Simulation summary

r²SCAN+rVV10 predicts that the reaction Hf(NMe2)4 → C8H23HfN4* + H* (by C-H scission; Hf(NMe2)4 = tetrakis(dimethylamido)hafnium) at a full inhibitor layer of trichloro(propyl)silane (bound by Si(nPr)Cl3 → SiC3H7Cl2* + Cl*; 2.0 per nm²) on bare Cu(111) (1.48 nm² cell) (remark: not checked against measurements; the inhibitors move aside, over an unknown barrier) has a reaction energy to the adsorbed products, relative to the separated reactants of -0.74 eV.
ωB97M-V//ωB97X-D3(BJ) gives the electron-induced ion-pair dissociation of gaseous Mo(C2H4)(CO)5 into C2H4⁺ and Mo(CO)5⁻ (remark: not checked against measurements) a thermochemical onset at 0 K of 9.65 eV.
r2SCAN meta-GGA gives a Ga atom (neighbours O at 1.88, 1.89, 1.89, 1.93 and 2.06 Å; nearest metal Ga at 2.97 Å; 4.84 Å from the defect) at an O vacancy (charge +1; the missing O was bonded to 3 Ga; nearest metals Ga at 1.8 Å, Ga at 2.2 Å, Ga at 2.4 Å, Ga at 3.4 Å and Ga at 3.5 Å) in amorphous indium-gallium oxide (1:5 In:Ga) (remark: not checked against measurements; a learned potential made the glass; this method's Ga and In couplings were 30 to 70% too small in two measured radicals; the isotropic part lacks core polarization; this form is never the stable one in HSE06) a ⁶⁹Ga Fermi-contact hyperfine constant of 18.5 MHz, a ⁶⁹Ga hyperfine tensor principal component with the smallest absolute value of 16.7 MHz, an intermediate-magnitude principal value of the ⁶⁹Ga hyperfine tensor of 17.3 MHz and a largest-magnitude ⁶⁹Ga A-tensor principal component of 21.5 MHz.
r²SCAN+rVV10//rev-vdW-DF2 gives the fragmentation of adsorbed CH2CH into CH2 and CH adspecies on Al-terminated Al3Ti(110) (remark: not checked against measurements) a reaction energy at infinite separation of the adsorbed species of -0.15 eV.
transition-state theory with Eckart tunneling on ωB97M-V//ωB97X-D3(BJ) gives the ligand-exchange pathway from RuCl2(CO)3 + AlH3 to RuHCl(CO)3 + AlH2Cl in the gas phase (remark: not checked against measurements; in ωB97M-V at 300 °C it's limited by collisions, so only an upper bound; overstated, as the saddle lies below the reactants; the pair may be trapped as a complex) a high-pressure-limit log₁₀(reaction efficiency per collision) at 100 °C of 0.0, a high-pressure-limit log₁₀(reaction efficiency per collision) at 200 °C of 0.0, a high-pressure-limit log₁₀(reaction efficiency per collision) at 300 °C of 0.0 and a high-pressure-limit log₁₀(reaction efficiency per collision) at 400 °C of 0.0.
r2SCAN meta-GGA gives an O atom (bonded to 4 In at 2.03 to 2.31 Å) in amorphous In2O3 (defect-free, quenched sample 2) (remark: such values missed their lab check; a learned potential made the glass) an electric quadrupole coupling constant C_Q of the O-17 nucleus of 2.00 MHz and a ηQ of 0.70.
HSE06 on r²SCAN geometries predicts that an O atom (bonded to 3 Ga at 1.85 to 1.94 Å) in amorphous Ga2O3 (defect-free, quenched sample 2) (remark: such values missed their lab check; a learned potential made the glass) has an electric quadrupole coupling constant C_Q of the O-17 nucleus of 5.66 MHz.
r²SCAN-D4//ωB97X-D3(BJ) predicts that gaseous NiCl2(OMe2)⁺ (doublet, cation of: dichloro(dimethyl ether)nickel) (remark: a ground state's spin is unsure) has an electronic energy of the quartet relative to the doublet of -0.58 eV.
r2SCAN meta-GGA gives ScRhGe [P-62m] (r2SCAN structure) a ballistic conductance per unit area across the (0001) plane of 0.761 ×10¹⁵ S/m², a ballistic conductance per unit area across the (10-10) plane of 0.153 ×10¹⁵ S/m², a ballistic conductance per unit area across the (11-20) plane of 0.153 ×10¹⁵ S/m² and a ballistic conductance per unit area across the (10-11) plane of 0.642 ×10¹⁵ S/m².
ωB97M-V//ωB97X-D3(BJ) predicts that the gas-phase ion-pair formation e⁻ + Ru(MeCp)2 → Ru(MeCp)⁺ + MeCp⁻ + e⁻ (remark: not checked against measurements) has a thermochemical onset at 0 K of 9.81 eV.
r²SCAN+rVV10 predicts that single Al atom on freestanding monolayer 1H-WSe2 with one W and three adjacent Se atoms removed from the upper face (at the transition state for passing through) has an out-of-plane position relative to the sheet centre plane of 2.23 angstrom, a QB(Al) of 0.87 e, a μ_Al (Hirshfeld) of 0.43 Bohr magnetons, a total spin moment M_tot of 1 Bohr magnetons, a nearest-neighbour Al–W distance of 2.78 angstrom and an E_def(sheet) of 0.35 eV.
r2SCAN meta-GGA predicts that an O atom (bonded to 3 In and 1 Zn; 3.36 Å from the defect) at an O vacancy (charge +2; the missing O was bonded to 1 In and 3 Zn; nearest metals Zn at 2.0 Å, In at 2.3 Å, Zn at 2.4 Å, Zn at 2.5 Å and In at 3.6 Å) in amorphous oxide with a metal composition of In:Ga:Zn = 5:1:6 (remark: not checked against measurements; a learned potential made the glass; without the cell's charged background, about 0.2 eV higher per unit of positive charge; with the core hole its sign may differ) has an O 1s BE shift (initial state only) vs. mean O BE of the defect-free film of 0.36 eV and an initial-state oxygen 1s core-electron binding energy minus that of the same atom without the defect of 0.22 eV.
LDA on r²SCAN+rVV10 geometries predicts that a free-standing (100) film of 6 cation layers cut from polar orthorhombic (Pca21) Hf0.5Zr0.5O2 (polar axis c, Hf and Zr in alternate planes, with 1 H2O taken up on each face per 26 Å² cell) (remark: not checked against measurements; sensitive to the arrangement of H) has a vacuum level step across the film (positive-polarization side minus negative-polarization side) of -0.18 eV.
ωB97M-V//ωB97X-D3(BJ) gives gaseous SiH(OH)2 (name: hydridodihydroxosilicon) an E(cation//cation) − E(cation//neutral) of -1.33 eV and a negative-ion energy change on relaxing from the neutral's geometry of -0.69 eV.
HSE06 hybrid DFT gives tetragonal (P42/nmc) Hf0.75Zr0.25O2 with uncompensated O vacancies on 6.25% of the O sites (stress-free, one quasi-random Hf24Zr8O60 cell) (remark: not checked against measurements) a calculated electronic band gap (counting any defect levels) of 1.3 eV.
scalar-relativistic PBE0 predicts that an isolated pair of neutral Li and S atoms (lowest electronic state found, classical scattering by the repulsive part of the potential, by centre-of-mass energy) (remark: not checked against measurements) has a momentum-transfer cross section at 100 eV of 1.39 Å², a momentum-transfer cross section at 300 eV of 0.672 Å², a momentum-transfer cross section at 1000 eV of 0.247 Å² and a momentum-transfer cross section at 3000 eV of 0.0761 Å².
ωB97M-V//PBE0-D3(BJ) gives the gas-phase reaction AlMeCl2(SMe2) → AlMeCl2 + Me2S (remark: this method missed its lab check) a bond dissociation enthalpy at 298 K of 102.0 kJ mol⁻¹, a Gibbs free energy change of the reaction at 298 K and 1 bar of 55 kJ mol⁻¹, a Gibbs free energy change of the reaction at 500 K and 1 bar of 22 kJ mol⁻¹ and a Gibbs free energy change of the reaction at 700 K and 1 bar of -10 kJ mol⁻¹.
PBEsol on HSE06 geometries gives Mn on Si's site in beta-Si3N4 [P63/m] (charge -2, spin 5/2, about Cs symmetry, nucleus: N with 3 Si at 1.73 to 1.76 Å, 3.05 Å from the atom with the most spin) a ¹⁴N Fermi contact hyperfine constant of 0.82 MHz, a nitrogen-14 anisotropic hyperfine parameter (A∥ − a)/2 of 0.33 MHz, a CQ(¹⁴N) of -2.26 MHz and a spin-up minus spin-down electron count in the atom's Voronoi cell of 0.023 electrons.
LAK on r²SCAN geometries gives In2O3 (Ia-3) with H on 2.08% of the O sites (9.5×10²⁰ cm⁻³) (periodic array of neutral dopants, at the undoped r2SCAN lattice, no spin-orbit coupling) (remark: not checked against measurements) a number of conduction electrons per impurity atom of 1.
rev-vdW-DF2 predicts that CH3CHCH2N(CH3)CH3* on Al-terminated θ-CuAl2(001) (remark: this method missed its lab check) has a reaction energy to form it from the gases CH4, NH3 and H2 of 2.89 eV.
RPBE//r²SCAN+rVV10 predicts that the reaction Cu(NH2)* → Cu vacancy + Cu(NH2)(g) at a top Cu atom (originally bonded to 3 Cl) on CuCl (110) (1.60 nm² cell) (remark: not checked against measurements; the whole slab distorted, so it may not be the real surface) has a ΔE_des of the etch product of 2.23 eV.
r2SCAN meta-GGA predicts that interstitial In in amorphous Al2O3 (charge +1, mean over cells' lowest sites) (remark: this method missed its lab check; a learned potential made the glass) has a separation of the indium atom from its closest neighbor of 2.31 angstrom.
r²SCAN+rVV10 predicts that SrTiO3 (perovskite, 4 f.u.) with Ta-for-Ti substitution (×2) and Sr vacancy (×1) (lowest arrangement found, stress-free, space group C2) (remark: not checked against measurements; its symmetry isn't settled) has a Δr_max(O) from the ideal site of 0.20 angstrom.
r²SCAN+rVV10 predicts that Au single atom + V_Te(top) in free-standing 1H-MoTe2 monolayer (remark: not checked against measurements; from below, a trap on the path costs more to leave) has an activation energy for passing through the sheet from above, starting from the landing site of 3.40 eV and a permeation barrier through the sheet from the lower side, relative to the adsorption site where the atom lands of 0.86 eV.
HSE06 hybrid DFT predicts that ZrBi [Cmcm] (r2SCAN structure, axes a < b < c) has an average carrier speed at the Fermi level of 3.46 ×10⁵ m/s.
r²SCAN+rVV10 with HSE06 band edges gives Ge on Sb's site in zinc-blende GaSb [F-43m] (in the growth that favours it most, with chemical potentials relative to the elements of 0 eV for Ge and -0.42 eV for Sb) (remark: an unsure finite-size correction; not checked against measurements) a charge-state -1 formation energy (EF at the VB maximum) of 0.36 eV and a formation energy for EF in the middle of the band gap of -0.08 eV.
HISS predicts that a Ta interstitial defect in monoclinic hafnium dioxide (net spin 0 μB at charge +5 and 1 μB at charge +4) (remark: the same atoms are lower as another defect; an unsure charge correction; this method missed its lab check) has a charge-state transition level (4+/5+) referenced to the VBM of 2.68 eV and a charge-state transition level (4+/5+) under the CBM of 3.89 eV.
harmonic transition-state theory on optB88-vdW//rev-vdW-DF2 predicts that the reaction CHC* → CH* + C* on N-terminated ε-TaN(10-11) (remark: the same calculation in rev-vdW-DF2 missed its lab check on barriers) has a base-10 logarithm of the forward reaction rate constant in s⁻¹ at 200 °C of -11.3, a base-10 logarithm of the forward reaction rate constant in s⁻¹ at 300 °C of -7.0, a base-10 logarithm of the forward reaction rate constant in s⁻¹ at 400 °C of -3.9 and a log10 of the reverse reaction rate per site in s⁻¹ at unit coverages and 300 °C of -7.3.
GGA-PBEsol gives the antipolar Pbca phase of HfO2 with Al and Nb substituted on 12.5% and 12.5% of the cation sites, respectively (stress-free, one quasi-random Hf24Al4Nb4O64 cell) (remark: not checked against measurements) an energy relative to the polar orthorhombic Pca2_1 phase of 17.4 meV per formula unit.
LAK on r²SCAN geometries gives an O atom (bonded to 1 In and 2 Ga at 1.86 to 2.15 Å) in amorphous oxide with a metal composition of In:Ga:Zn = 3:1:1 (defect-free, quenched sample 1) (remark: such values missed their lab check; a learned potential made the glass) an electric quadrupole coupling constant C_Q of the O-17 nucleus of 5.56 MHz.
r²SCAN+rVV10 gives a t-ZrO2 (001) slab in vacuum (P42/nmc, 6 cation layers) (indexed on a 3.6 × 3.6 × 5.2 Å cell, with 1 HF taken up on each face per 26 Å² cell) (remark: not checked against measurements; the film left that phase as it relaxed, and what it became depends on the search) a layer-averaged bond length for cation layer 1 (layer 1 outermost, both faces averaged) of 2.112 angstrom, a layer-averaged bond length for cation layer 2 (layer 1 outermost, both faces averaged) of 2.142 angstrom and a layer-averaged bond length for cation layer 3 (layer 1 outermost, both faces averaged) of 2.146 angstrom.
r²SCAN+rVV10 predicts that a Mo atom (in ClMo; bonded to Cl, and to 4 W of the surface) of the adsorbed product of the step MoCl3* → MoCl2* + Cl* (earlier: MoCl5 dissociates at its bond to Cl, then the fragment gives Cl to the face) on clean W(110) surface (coverage 0.88 per nm²) (remark: one Cl had left the Mo atom beforehand, which the equation doesn't show; the product may have lower forms) has a d_Mo-Cl of 2.66 angstrom, a d_min(Mo_ads–W_surf) of 2.48 angstrom, a maximum bond length r_max(Mo–W_surf) of 3.06 angstrom and a z − z(top heavy atom of the adsorbate-free surface) of 1.9 angstrom.